Relaxed structures from a DFT study of these cases:
- a regular Ge-Ge bond with added H near the interface of nitrided GeO2 on Ge(001)
- a regular Ge-Ge bond near the interface of nitrided GeO2 on Ge(001)

They can include metastable forms and reference structures, such as a clean host or a free molecule. Learned potentials proposed many of the starting structures, and made any amorphous part.

A periodic cell (Ge125H5N8O56, charge +1), relaxed in r2SCAN:
194
Lattice="11.3532 0 0 0 11.3532 0 0.4159 -0.037 28.0251" pbc="T T T"
O 5.51 0.033 0.18
O 5.633 5.446 0.175
O 0.201 6.222 0.275
Ge 6.877 6.591 0.768
Ge 4.487 10.057 0.814
Ge 1.182 0.927 0.862
Ge 4.445 4.384 0.995
Ge 10.657 10.583 0.951
Ge 1.562 7.104 1.094
Ge 7.681 1.893 1.18
Ge 9.512 3.564 1.153
Ge 5.856 8.464 2.097
Ge 0.18 2.732 2.218
Ge 8.593 5.588 2.22
Ge 8.804 0.055 2.313
Ge 0.184 8.707 2.275
Ge 2.942 11.294 2.272
Ge 5.803 2.851 2.363
Ge 2.974 5.666 2.423
Ge 10.076 7.116 3.547
Ge 7.31 9.879 3.556
Ge 4.383 1.368 3.674
Ge 1.537 4.183 3.69
Ge 4.44 7.156 3.695
Ge 10.137 1.44 3.817
Ge 7.209 4.281 3.794
Ge 1.611 9.937 3.812
Ge 0.12 5.671 5.031
Ge 8.679 8.489 5.049
Ge 5.862 11.289 5.022
Ge 2.973 2.788 5.113
Ge 0.19 0.011 5.196
Ge 8.671 2.859 5.164
Ge 5.824 5.738 5.155
Ge 3.032 8.508 5.164
Ge 7.251 1.373 6.493
Ge 4.394 4.251 6.505
Ge 10.091 4.293 6.538
Ge 1.575 7.044 6.495
Ge 7.269 7.134 6.544
Ge 4.462 9.934 6.536
Ge 10.095 9.904 6.516
Ge 1.588 1.419 6.599
Ge 5.827 2.814 7.893
Ge 2.987 5.65 7.949
Ge 8.683 5.708 7.94
Ge 0.173 8.48 7.91
Ge 8.678 11.336 7.931
Ge 0.154 2.862 7.965
Ge 5.85 8.523 7.978
Ge 3.028 11.336 7.951
Ge 4.427 1.411 9.345
Ge 7.243 4.262 9.297
Ge 1.61 9.882 9.339
Ge 10.083 1.422 9.375
Ge 1.581 4.247 9.389
Ge 4.413 7.08 9.38
Ge 10.113 7.102 9.357
Ge 7.279 9.94 9.373
Ge 0.185 11.302 10.731
Ge 5.847 0.008 10.754
Ge 3.01 2.805 10.769
Ge 8.636 2.891 10.752
Ge 5.851 5.644 10.768
Ge 0.174 5.697 10.772
Ge 3.006 8.495 10.827
Ge 8.696 8.512 10.768
Ge 1.614 1.336 12.158
Ge 7.193 1.485 12.156
Ge 4.432 4.213 12.184
Ge 10.062 4.329 12.166
Ge 7.285 7.083 12.176
Ge 4.483 9.933 12.205
Ge 10.129 9.902 12.181
Ge 1.571 7.063 12.251
Ge 8.671 0.067 13.435
Ge 11.469 2.793 13.416
Ge 3.03 5.596 13.6
Ge 5.902 8.488 13.615
Ge 3.081 11.334 13.642
Ge 5.769 2.809 13.698
Ge 8.694 5.764 13.681
Ge 11.48 8.462 13.685
Ge 10.046 1.46 14.864
Ge 1.52 4.097 14.857
Ge 7.357 10.031 14.904
Ge 7.28 4.247 14.99
Ge 4.458 7.045 14.995
Ge 1.647 9.888 14.991
Ge 4.388 1.369 15.243
Ge 10 7.202 15.29
Ge 11.568 0.091 16.149
Ge 0.343 5.691 16.249
Ge 8.728 2.878 16.339
Ge 6.014 5.784 16.399
Ge 2.765 8.134 16.351
Ge 2.529 2.548 16.5
Ge 9.066 9.266 16.492
Ge 5.984 11.276 16.498
O 1.693 6.764 16.576
O 7.211 7.036 16.878
N 1.227 1.332 17.185
H 9.66 3.722 17.199
N 10.463 10.319 17.181
O 4.956 10.194 17.476
Ge 7.243 1.603 17.77
O 11.534 4.773 17.792
N 2.962 3.618 17.997
O 5.409 5.246 17.979
O 5.702 2.452 18.096
O 3.198 8.222 18.057
N 8.082 9.389 18.084
Ge 7.331 7.775 18.48
Ge 4.694 3.777 18.604
Ge 4.564 9.029 18.726
Ge 1.552 0.656 18.835
Ge 1.56 4.451 18.848
Ge 11.11 9.63 18.778
O 1.389 10.258 18.807
O 11.246 7.89 18.866
O 5.759 7.856 19.2
O 3.205 0.975 19.29
N 8.218 1.14 19.308
O 8.425 6.829 19.419
Ge 8.435 10.63 19.45
O 1.923 5.989 19.59
O 8.594 4.017 19.787
O 0.41 0.961 20.12
O 10.023 10.179 20.056
Ge 0.535 6.891 20.158
O 0.979 3.601 20.254
O 4.14 9.71 20.269
O 4.777 3.796 20.359
Ge 8.912 5.59 20.513
O 7.146 10.144 20.516
Ge 3.905 0.023 20.586
Ge 8.461 2.453 20.623
O 10.609 5.882 20.832
O 5.394 0.874 20.869
Ge 11.628 2.328 21.18
Ge 5.384 2.539 21.423
O 1.216 7.875 21.428
O 9.927 2.39 21.612
O 7.1 2.713 21.751
O 2.877 0.092 21.987
O 8.021 5.679 22.028
Ge 7.203 9.981 22.241
O 8.201 8.538 22.389
O 1.216 2.248 22.677
O 4.206 2.577 22.756
H 5.826 9.937 22.852
O 8.194 11.293 22.912
Ge 2.791 1.531 22.976
Ge 7.614 7.045 23.026
Ge 1.589 7.434 23.063
O 5.881 7.214 23.193
O 1.696 5.654 23.258
O 3.163 8.076 23.519
O 11.61 8.243 23.895
Ge 4.54 7.302 24.289
Ge 8.509 0.007 24.625
O 2.955 0.886 24.594
O 8.421 6.971 24.565
Ge 2.532 5.131 24.736
O 4.207 5.624 24.692
O 9.269 1.566 24.986
Ge 11.04 9.341 25.119
O 9.374 9.895 25.07
O 0.44 10.931 25.205
O 2.556 3.468 25.272
H 7.016 4.18 25.392
O 6.914 11.275 25.408
N 8.004 4.254 25.61
O 4.949 8.193 25.745
Ge 2.03 -0.003 25.784
O 1.767 6.283 25.811
Ge 8.609 5.929 25.913
O 10.358 5.584 26.115
O 2.614 9.744 26.129
O 5.024 1.927 26.169
Ge 8.735 2.711 26.202
Ge 3.403 2.542 26.561
Ge 11.661 6.654 26.648
O 11.166 8.324 26.565
Ge 6.313 0.881 26.753
H 10.434 4.219 26.776
Ge 3.881 8.866 26.982
N 2.229 1.218 27.134
O 10.164 3.329 27.197
O 8.12 6.923 27.263
N 7.732 1.816 27.383
H 10.507 10.28 27.594
O 3.083 7.543 27.82
O 3.668 3.701 27.854

A periodic cell (Ge125H5N8O56, charge +1), relaxed in r2SCAN:
194
Lattice="11.3532 0 0 0 11.3532 0 0.4159 -0.037 28.0251" pbc="T T T"
O 5.453 0.071 0.147
O 5.66 5.46 0.166
O 0.142 6.198 0.193
Ge 1.172 0.942 0.848
Ge 6.954 6.54 0.773
Ge 4.405 9.913 0.844
H 5.701 0.621 0.918
Ge 10.643 10.589 0.939
Ge 9.603 3.625 1.049
Ge 4.459 4.412 0.979
Ge 1.496 7.071 1.026
Ge 7.762 1.983 1.216
Ge 5.91 8.425 2.091
Ge 0.176 2.732 2.226
Ge 0.156 8.686 2.241
Ge 8.807 0.073 2.319
Ge 8.621 5.545 2.254
Ge 2.915 11.276 2.268
Ge 5.802 2.867 2.369
Ge 2.943 5.67 2.384
Ge 10.071 7.106 3.555
Ge 7.321 9.884 3.561
Ge 4.386 1.352 3.673
Ge 1.544 4.174 3.683
Ge 4.434 7.136 3.671
Ge 10.154 1.433 3.825
Ge 7.229 4.264 3.82
Ge 1.591 9.895 3.799
Ge 0.127 5.662 5.029
Ge 5.865 11.279 5.029
Ge 2.968 2.777 5.11
Ge 8.679 8.479 5.056
Ge 8.682 2.835 5.18
Ge 5.816 5.72 5.15
Ge 3.037 8.491 5.154
Ge 0.191 11.34 5.193
Ge 7.254 1.359 6.505
Ge 4.394 4.233 6.507
Ge 10.096 4.287 6.541
Ge 1.58 7.03 6.495
Ge 7.259 7.123 6.541
Ge 4.456 9.922 6.534
Ge 10.094 9.891 6.523
Ge 1.587 1.401 6.596
Ge 5.829 2.803 7.899
Ge 8.68 5.699 7.94
Ge 0.175 8.466 7.912
Ge 8.678 11.32 7.941
Ge 0.154 2.849 7.965
Ge 2.987 5.635 7.951
Ge 5.844 8.512 7.978
Ge 3.028 11.326 7.954
Ge 7.243 4.254 9.301
Ge 1.608 9.871 9.342
Ge 4.427 1.4 9.35
Ge 10.081 1.413 9.379
Ge 1.58 4.234 9.393
Ge 4.41 7.068 9.383
Ge 10.112 7.091 9.36
Ge 7.274 9.926 9.379
Ge 0.182 11.292 10.734
Ge 5.845 -0.002 10.76
Ge 3.01 2.795 10.775
Ge 8.635 2.882 10.757
Ge 5.85 5.635 10.773
Ge 0.173 5.685 10.777
Ge 3.002 8.484 10.831
Ge 8.693 8.499 10.772
Ge 1.611 1.325 12.16
Ge 7.19 1.476 12.163
Ge 4.429 4.207 12.191
Ge 10.06 4.321 12.172
Ge 7.284 7.072 12.183
Ge 4.478 9.924 12.21
Ge 10.124 9.893 12.184
Ge 1.569 7.054 12.259
Ge 8.668 0.058 13.442
Ge 11.466 2.783 13.417
Ge 3.032 5.59 13.613
Ge 5.901 8.481 13.619
Ge 3.076 11.326 13.647
Ge 5.767 2.804 13.705
Ge 8.694 5.755 13.691
Ge 11.471 8.454 13.689
Ge 10.042 1.453 14.868
Ge 1.511 4.089 14.859
Ge 7.346 10.028 14.913
Ge 7.279 4.239 15.001
Ge 4.464 7.044 15.008
Ge 1.636 9.882 14.993
Ge 4.378 1.369 15.247
Ge 9.989 7.205 15.302
Ge 11.56 0.086 16.156
Ge 0.332 5.685 16.248
Ge 2.753 8.129 16.348
Ge 8.723 2.863 16.35
Ge 6.026 5.786 16.413
Ge 2.519 2.545 16.506
Ge 9.046 9.271 16.513
Ge 5.967 11.273 16.501
O 1.699 6.742 16.56
O 7.243 7.01 16.918
N 1.218 1.328 17.191
H 9.655 3.704 17.214
N 10.45 10.321 17.19
O 4.927 10.19 17.464
Ge 7.234 1.589 17.781
O 11.528 4.766 17.792
N 2.96 3.625 17.995
O 5.405 5.248 17.985
O 5.693 2.452 18.076
O 3.158 8.231 18.06
N 8.059 9.4 18.11
Ge 7.312 7.784 18.508
Ge 4.692 3.776 18.602
Ge 4.529 9.035 18.723
Ge 1.533 0.658 18.846
Ge 1.559 4.457 18.848
O 11.208 7.881 18.846
Ge 11.1 9.626 18.783
O 1.376 10.258 18.818
O 5.721 7.857 19.181
O 3.186 0.981 19.301
N 8.195 1.134 19.333
O 8.367 6.887 19.534
Ge 8.428 10.625 19.489
O 1.895 6.001 19.592
O 8.524 4.037 19.81
O 0.384 0.969 20.122
Ge 0.487 6.881 20.147
O 10.026 10.176 20.068
O 1.01 3.591 20.256
O 4.127 9.717 20.269
O 4.795 3.799 20.354
Ge 3.895 0.028 20.592
Ge 8.443 2.461 20.635
Ge 8.866 5.596 20.559
O 7.198 10.112 20.609
O 10.58 5.843 20.81
O 5.39 0.876 20.852
Ge 11.621 2.34 21.182
Ge 5.381 2.537 21.421
O 1.126 7.888 21.416
O 9.919 2.425 21.606
O 7.093 2.694 21.782
O 2.875 0.102 21.998
O 8.014 5.684 22.101
Ge 7.28 9.995 22.34
O 8.221 8.521 22.565
O 1.204 2.256 22.679
O 4.202 2.588 22.747
O 5.719 7.35 22.936
Ge 2.784 1.551 22.973
Ge 7.451 7.044 23.038
H 5.904 10.043 22.955
O 8.318 11.289 22.981
Ge 1.501 7.456 23.054
O 1.615 5.682 23.265
O 3.056 8.132 23.508
O 11.536 8.275 23.89
Ge 4.483 7.344 24.161
O 4.189 5.657 24.549
O 2.968 0.926 24.596
Ge 8.611 0.011 24.698
Ge 2.516 5.171 24.709
O 7.716 6.844 24.737
H 7.296 4.064 25.023
O 9.406 1.519 25.104
O 2.58 3.501 25.235
Ge 11.081 9.361 25.171
O 9.397 9.871 25.192
O 0.457 10.964 25.17
O 6.968 11.309 25.434
N 8.147 4.186 25.555
O 4.914 8.196 25.648
O 10.371 5.886 25.652
Ge 2.032 0.036 25.773
O 1.832 6.303 25.849
Ge 8.625 5.89 25.855
O 5.015 1.939 26.144
O 2.622 9.786 26.121
Ge 8.933 2.749 26.285
Ge 3.388 2.58 26.536
Ge 11.632 6.655 26.555
O 11.359 8.395 26.617
Ge 6.393 1.033 26.668
Ge 3.873 8.847 26.902
N 2.241 1.244 27.13
O 10.237 3.393 27.28
N 7.779 1.875 27.414
O 8.364 6.765 27.359
H 10.457 10.307 27.592
O 3.694 3.714 27.836
O 3.139 7.581 27.881

A periodic cell (Ge125H5N8O56, charge +1), relaxed in r2SCAN:
194
Lattice="11.3532 0 0 0 11.3532 0 0.4159 -0.037 28.0251" pbc="T T T"
O 0.074 6.229 0.115
O 5.524 0.036 0.159
O 5.664 5.471 0.151
H 10.615 6.323 0.644
Ge 1.194 0.947 0.842
Ge 6.956 6.539 0.784
Ge 4.519 10.05 0.781
Ge 10.647 10.615 0.93
Ge 4.48 4.39 0.952
Ge 9.532 3.544 1.059
Ge 1.595 7.16 1.083
Ge 7.692 1.903 1.194
Ge 5.897 8.452 2.054
Ge 0.162 2.729 2.207
Ge 2.948 11.274 2.237
Ge 8.802 0.062 2.321
Ge 8.591 5.508 2.279
Ge 0.133 8.713 2.259
Ge 5.802 2.843 2.356
Ge 2.976 5.639 2.386
Ge 7.316 9.87 3.548
Ge 10.059 7.087 3.57
Ge 4.376 1.355 3.657
Ge 1.533 4.165 3.673
Ge 4.453 7.15 3.654
Ge 10.154 1.426 3.817
Ge 7.196 4.236 3.834
Ge 1.619 9.915 3.786
Ge 0.134 5.657 5.034
Ge 5.864 11.282 5.011
Ge 2.975 2.778 5.103
Ge 3.042 8.489 5.143
Ge 8.674 8.487 5.056
Ge 8.682 2.827 5.179
Ge 5.813 5.725 5.15
Ge 0.196 11.34 5.186
Ge 7.252 1.351 6.501
Ge 4.39 4.238 6.505
Ge 10.094 4.281 6.539
Ge 1.586 7.033 6.492
Ge 7.263 7.121 6.541
Ge 4.462 9.925 6.523
Ge 10.101 9.892 6.519
Ge 1.591 1.404 6.589
Ge 5.83 2.803 7.892
Ge 8.682 5.696 7.94
Ge 0.179 8.467 7.91
Ge 3.032 11.327 7.946
Ge 8.68 11.319 7.938
Ge 0.156 2.846 7.963
Ge 2.988 5.637 7.953
Ge 5.847 8.515 7.974
Ge 4.429 1.401 9.346
Ge 7.244 4.252 9.3
Ge 1.612 9.874 9.339
Ge 10.082 1.412 9.378
Ge 1.581 4.234 9.392
Ge 4.414 7.071 9.382
Ge 10.116 7.091 9.358
Ge 7.277 9.926 9.377
Ge 0.185 11.293 10.732
Ge 5.848 0 10.757
Ge 3.013 2.795 10.773
Ge 8.637 2.882 10.757
Ge 5.853 5.636 10.772
Ge 0.176 5.685 10.777
Ge 3.006 8.487 10.83
Ge 8.696 8.499 10.771
Ge 1.614 1.327 12.16
Ge 7.192 1.476 12.163
Ge 4.432 4.207 12.191
Ge 10.062 4.322 12.172
Ge 7.287 7.073 12.184
Ge 4.482 9.927 12.21
Ge 10.127 9.893 12.182
Ge 1.574 7.055 12.259
Ge 8.672 0.058 13.441
Ge 11.47 2.786 13.419
Ge 3.036 5.592 13.615
Ge 5.904 8.483 13.619
Ge 3.079 11.328 13.648
Ge 5.77 2.805 13.705
Ge 8.696 5.755 13.693
Ge 11.475 8.455 13.688
Ge 10.045 1.455 14.868
Ge 1.513 4.093 14.863
Ge 7.35 10.03 14.914
Ge 7.282 4.238 15.004
Ge 4.47 7.045 15.012
Ge 1.64 9.883 14.993
Ge 4.38 1.373 15.25
Ge 9.992 7.206 15.303
Ge 11.563 0.088 16.155
Ge 0.334 5.686 16.255
Ge 2.755 8.129 16.349
Ge 8.726 2.862 16.354
Ge 6.033 5.786 16.418
Ge 2.52 2.551 16.512
Ge 9.048 9.27 16.516
Ge 5.97 11.275 16.501
O 1.699 6.744 16.566
O 7.26 7 16.929
N 1.219 1.331 17.191
H 9.659 3.704 17.215
N 10.452 10.323 17.19
O 4.932 10.181 17.453
Ge 7.238 1.588 17.787
O 11.532 4.774 17.805
N 2.961 3.629 18.005
O 5.405 5.249 17.987
O 5.696 2.454 18.071
O 3.156 8.233 18.061
N 8.067 9.397 18.116
Ge 7.317 7.782 18.516
Ge 4.697 3.776 18.606
Ge 4.532 9.034 18.718
Ge 1.543 0.658 18.844
Ge 11.1 9.633 18.784
O 1.378 10.259 18.818
Ge 1.562 4.464 18.861
O 11.203 7.887 18.856
O 5.721 7.852 19.175
O 3.201 0.975 19.28
N 8.196 1.133 19.341
Ge 8.43 10.623 19.496
O 1.89 6.01 19.612
O 8.36 6.892 19.562
O 8.526 4.039 19.827
O 0.403 0.974 20.125
O 10.033 10.185 20.072
Ge 0.473 6.884 20.154
O 1.013 3.603 20.272
O 4.135 9.718 20.264
O 4.808 3.797 20.358
Ge 3.906 0.032 20.581
Ge 8.453 2.457 20.645
Ge 8.859 5.597 20.582
O 7.207 10.091 20.615
O 5.402 0.876 20.845
O 10.574 5.848 20.828
Ge 11.634 2.34 21.192
Ge 5.393 2.533 21.424
O 1.096 7.894 21.44
O 9.931 2.421 21.611
O 7.103 2.69 21.791
O 2.875 0.111 21.976
O 8.014 5.686 22.128
Ge 7.287 9.998 22.349
O 8.218 8.518 22.599
O 1.218 2.254 22.69
O 4.211 2.586 22.744
O 5.703 7.35 22.939
Ge 2.798 1.544 22.977
Ge 1.524 7.432 23.049
H 5.909 10.051 22.958
O 8.336 11.291 22.965
Ge 7.434 7.043 23.058
O 1.645 5.665 23.285
O 3.057 8.128 23.526
O 11.574 8.142 24.014
Ge 4.492 7.358 24.189
O 3.004 0.874 24.578
O 4.205 5.673 24.597
Ge 8.595 0.028 24.692
Ge 2.554 5.12 24.71
O 7.653 6.838 24.769
O 9.425 1.514 25.109
H 7.183 4.022 25.121
O 0.483 10.956 25.121
O 2.646 3.447 25.194
Ge 11.075 9.379 25.155
O 9.4 9.875 25.159
O 6.97 11.307 25.408
N 8.097 4.149 25.536
O 10.316 5.843 25.562
O 4.914 8.222 25.662
Ge 2.05 0.024 25.767
Ge 8.569 5.845 25.847
O 1.807 6.134 25.936
O 2.596 9.768 26.146
O 5.052 1.919 26.159
Ge 8.895 2.723 26.291
Ge 11.587 6.678 26.353
Ge 3.441 2.548 26.531
O 11.319 8.384 26.611
Ge 6.366 0.912 26.753
Ge 3.893 8.885 26.936
N 2.244 1.243 27.115
O 10.185 3.422 27.281
N 7.77 1.831 27.404
O 8.442 6.684 27.391
H 10.473 10.306 27.582
O 3.698 3.727 27.808
O 3.077 7.56 27.797

A periodic cell (Ge125H5N8O56, charge +1), relaxed in r2SCAN:
194
Lattice="11.3532 0 0 0 11.3532 0 0.4159 -0.037 28.0251" pbc="T T T"
O 5.563 0.079 0.21
O 5.741 5.291 0.174
O 0.184 6.168 0.19
Ge 6.953 6.488 0.765
Ge 4.522 10.056 0.773
Ge 1.176 0.93 0.853
Ge 10.66 10.568 0.927
Ge 4.441 4.371 1.015
Ge 1.522 7.074 1.021
Ge 9.56 3.608 1.098
Ge 7.715 1.962 1.297
Ge 5.873 8.422 2.031
Ge 0.167 2.722 2.219
Ge 0.165 8.671 2.242
Ge 2.946 11.268 2.239
Ge 8.8 0.023 2.287
Ge 8.609 5.546 2.289
Ge 5.778 2.85 2.435
Ge 2.944 5.673 2.394
Ge 7.298 9.845 3.529
Ge 10.075 7.104 3.563
Ge 4.361 1.328 3.687
Ge 1.54 4.163 3.679
Ge 4.44 7.144 3.661
Ge 10.127 1.425 3.802
Ge 7.206 4.274 3.847
Ge 1.603 9.905 3.775
Ge 0.127 5.655 5.029
Ge 8.674 8.481 5.049
Ge 5.858 11.257 5.017
Ge 2.964 2.772 5.115
Ge 3.029 8.492 5.142
Ge 8.668 2.83 5.179
Ge 5.802 5.736 5.165
Ge 0.18 11.335 5.17
Ge 7.242 1.346 6.496
Ge 4.381 4.237 6.509
Ge 10.09 4.279 6.536
Ge 1.578 7.03 6.489
Ge 7.256 7.131 6.545
Ge 4.45 9.914 6.532
Ge 10.09 9.892 6.515
Ge 1.568 1.4 6.587
Ge 5.821 2.799 7.89
Ge 8.675 5.696 7.935
Ge 0.17 8.466 7.904
Ge 3.016 11.324 7.942
Ge 8.672 11.319 7.936
Ge 0.145 2.846 7.965
Ge 2.978 5.638 7.954
Ge 5.837 8.513 7.983
Ge 4.415 1.401 9.342
Ge 7.235 4.251 9.295
Ge 1.601 9.871 9.337
Ge 10.071 1.413 9.378
Ge 1.57 4.235 9.391
Ge 4.404 7.068 9.385
Ge 10.106 7.091 9.354
Ge 7.267 9.93 9.378
Ge 0.174 11.292 10.73
Ge 5.836 0.002 10.755
Ge 3.002 2.797 10.771
Ge 8.626 2.883 10.755
Ge 5.845 5.634 10.77
Ge 0.166 5.687 10.775
Ge 2.995 8.486 10.829
Ge 8.687 8.5 10.767
Ge 1.603 1.327 12.156
Ge 7.18 1.479 12.161
Ge 4.422 4.209 12.188
Ge 10.051 4.324 12.17
Ge 7.277 7.074 12.18
Ge 4.471 9.928 12.207
Ge 10.116 9.894 12.18
Ge 1.563 7.056 12.259
Ge 8.66 0.059 13.438
Ge 11.46 2.787 13.414
Ge 3.028 5.595 13.613
Ge 5.895 8.486 13.616
Ge 3.067 11.329 13.645
Ge 5.759 2.809 13.703
Ge 8.686 5.761 13.69
Ge 11.463 8.457 13.687
Ge 10.034 1.456 14.862
Ge 1.504 4.095 14.855
Ge 7.339 10.032 14.914
Ge 7.27 4.246 15
Ge 4.46 7.05 15.01
Ge 1.627 9.885 14.991
Ge 4.369 1.375 15.242
Ge 9.981 7.211 15.303
Ge 11.551 0.09 16.153
Ge 0.325 5.689 16.246
Ge 8.716 2.868 16.344
Ge 2.743 8.133 16.346
Ge 6.023 5.793 16.419
Ge 2.512 2.551 16.501
Ge 9.037 9.278 16.521
Ge 5.957 11.282 16.496
O 1.691 6.745 16.563
O 7.251 7.004 16.939
N 1.21 1.334 17.185
H 9.648 3.706 17.212
N 10.441 10.33 17.195
O 4.917 10.201 17.462
Ge 7.224 1.598 17.774
O 11.519 4.769 17.791
N 2.951 3.628 17.994
O 5.393 5.257 17.987
O 5.687 2.46 18.083
O 3.144 8.243 18.059
N 8.05 9.411 18.122
Ge 7.303 7.794 18.52
Ge 4.682 3.783 18.602
Ge 4.516 9.047 18.72
Ge 1.522 0.671 18.842
Ge 1.552 4.462 18.844
Ge 11.093 9.637 18.787
O 1.368 10.271 18.828
O 11.2 7.893 18.853
O 5.709 7.872 19.183
O 3.174 0.996 19.298
N 8.189 1.151 19.329
Ge 8.425 10.642 19.493
O 1.894 6.008 19.579
O 8.341 6.92 19.585
O 8.507 4.058 19.814
O 0.362 0.993 20.107
Ge 0.492 6.889 20.144
O 10.021 10.19 20.073
O 1.008 3.609 20.264
O 4.122 9.731 20.267
O 4.786 3.812 20.356
Ge 3.883 0.041 20.588
Ge 8.428 2.477 20.629
Ge 8.867 5.609 20.57
O 7.203 10.163 20.638
O 10.583 5.849 20.804
O 5.376 0.89 20.857
Ge 11.608 2.355 21.178
Ge 5.363 2.549 21.426
O 1.142 7.883 21.417
O 9.904 2.446 21.606
O 7.081 2.707 21.788
O 2.853 0.112 21.986
O 8.046 5.691 22.133
Ge 7.29 10.021 22.364
O 8.236 8.547 22.562
O 1.18 2.257 22.681
O 4.178 2.597 22.745
Ge 2.763 1.554 22.972
Ge 7.474 7.069 23.043
Ge 1.527 7.434 23.048
O 5.745 7.366 22.96
H 5.915 10.061 22.982
O 8.318 11.303 23.06
O 1.646 5.66 23.253
O 3.076 8.12 23.501
O 11.552 8.23 23.891
Ge 4.499 7.344 24.18
H 7.762 4.035 24.51
O 4.222 5.646 24.535
O 2.945 0.914 24.587
Ge 2.551 5.155 24.698
O 7.79 6.87 24.735
Ge 8.626 11.286 24.774
O 0.457 10.925 25.149
O 2.588 3.49 25.235
Ge 11.11 9.313 25.175
O 9.413 9.787 25.21
O 9.47 1.383 25.311
N 8.191 4.158 25.419
O 10.434 5.866 25.621
O 7.035 11.277 25.566
O 4.925 8.195 25.661
Ge 2.024 0.014 25.769
Ge 8.687 5.861 25.807
O 1.877 6.292 25.837
O 4.985 1.893 26.133
O 2.632 9.773 26.114
Ge 8.965 2.771 26.232
Ge 3.372 2.554 26.539
Ge 11.682 6.626 26.554
O 11.395 8.363 26.627
Ge 6.277 0.922 26.767
Ge 3.901 8.872 26.93
N 2.205 1.234 27.12
O 10.168 3.433 27.311
N 7.553 2.17 27.403
O 8.415 6.606 27.364
H 7.016 3.045 27.473
H 10.482 10.288 27.576
O 3.696 3.671 27.851
O 3.155 7.583 27.873
